Simulation summary

Calculations on Li$_{2}$O$_{6}$SbTa in R3 (P = 9 GPa) with MACE-MPA-0 (machine-learned potential) yield an atomic volume of 10.2 Å3/atom. Calculations on BaSrZr2O6 in Cmcm with PBE yield an atomic volume of 14.7 Å3/atom.